Q: What does MACE-MPA-0 (machine-learned potential) give for AlCoTa (Cmmm)?
A: The energy of formation is -0.20 eV per atom.

Task: estimate the PBE result for Ge2NiPt (Pmn2_1).
Answer: density of states within about 0.2 eV of the Fermi level 0.331 states/eV per atom